With DFT-PBE, we obtain for a (001)-oriented rock-salt BaSe surface (10.0 Å slab) a calculated band-gap energy of 1.97 eV. When bulk BaSe (Fm-3m) is measured, the band gap is 3.7 eV.
Calculations on Au substituting for Ag (next to 9 Ag and 3 In) in Ag3In (P-6m2, hexagonal) (16.7% Au-doped) with LAK (remark: doubtful) yield an electronic density of states near the Fermi level (within about 0.4 eV) of 0.305 states/eV per atom.
With DFT (LDA), we obtain for an isolated sheet of CdCl2-type CoCl2 (R-3m, rhombohedral) (5L) a largest on-site spin moment of 2.451 μ_B.
With DFT-PBE, we obtain for Mg substituting for Cu in LaCuOS (Cmme, orthorhombic) (+0.5% equibiaxial strain parallel to (110), Mg doping level 25%) (remark: doubtful: the moment doesn't fit the electron count, so bands are partly filled on this k-mesh) a net μ_spin per cell of 0.590 μ_B and a largest on-site spin moment of 0.036 μ_B.
With DFT-PBE, we obtain for a (010)-oriented SnGeSeTe surface (Cm, monoclinic) (6.3 Å slab) an E_vac − E_VBM of 4.57 eV.
With DFT-PBEsol, we obtain for Sc2Hf2CuAg3 (I4mm, tetragonal) an incompressibility of 107 GPa.
With DFT-PBEsol, we obtain for MgHfTiO5 (Amm2, orthorhombic) a directional harmonic mean hole mass ⟨1/mh*⟩⁻¹ of 2.998 mₑ.
With r2SCAN+D4, we obtain for Zn substituting for Ag (site 3 of 4) in AgAl (Pm, monoclinic) (+1.5% equibiaxial strain parallel to (001), Zn doping level 25%) (remark: doubtful: the k-mesh, or the interpolation on it, may be too coarse) an electronic density of states near the Fermi level (within about 0.4 eV) of 0.321 states/eV per atom.
Calculations on Cd4ZnSeS4 (Cm) with MS2 (remark: doubtful: it includes the strain energy of another functional's geometry) yield a Cd4ZnS5–Cd4ZnSe5 mixing energy (Cm endmembers as reference) of 2.935 meV per atom.
With DFT-PBE, we obtain for a neutral Ni-on-Sn antisite in D019 Ni3Sn (24-atom supercell) an average outward movement of the atoms coordinating the defect site of -0.071 Å and a max. displacement of host atoms of 0.083 Å.
Calculations on ScGaO3 (C2/m) with SevenNet-0 (machine-learned potential) yield an incompressibility of 138 GPa.
With DFT (LDA), we obtain for a neutral native La interstitial in La2NiSi3 (P-6m2, hexagonal) (24-atom supercell) (remark: doubtful: the result may have an error that comes from the set-up or the analysis) a max. displacement of host atoms of 2.208 Å.
With SevenNet-0 (machine-learned potential), we obtain for vanadium substituting for Nb in HfNbS4 (P-3m1, trigonal) (1 out of 4) (remark: doubtful: it includes the strain energy of another functional's geometry) an energy of substitution of 0.54 eV.
Calculations on a neutral Pd-on-Hf antisite in HfPdSi (Pnma, orthorhombic) (24-atom simulation cell, with respect to the elemental phases) with DFT-PBEsol (remark: doubtful: it includes the strain energy of another functional's geometry) yield an E_form of 2.16 eV.
With rev-vdW-DF2, we obtain for an isolated sheet of SnZnTe2 (R3m, rhombohedral) (layer number N = 1) a directional harmonic mean hole mass ⟨1/mh*⟩⁻¹ of 0.181 mₑ.
Calculations on the (100) surface of Hg2MgS2Se (I-4m2) (6.3 Å film) with HSE03 yield a calculated band-gap energy of 1.71 eV.